First-principles data

Within SevenNet-l3i5 (machine-learned potential), Co4Ni5Pt4Rh in Pm, No. 6 is found to have a cell volume per atom of 12.8 A^3/atom.
Within MACE-MPA-0 (machine-learned potential), BiCu2Sn in P-3m1, No. 164 is found to have a cell volume per atom of 20.6 A^3/atom.
sodium tetrathiotantalate in I-42m, No. 121 was studied in PBEsol, where its cell volume per atom equals 27.9 A^3/atom.
Within PBEsol, GeNSc3 in P4/mbm, No. 127 is found to have a cell volume per atom of 16.1 A^3/atom.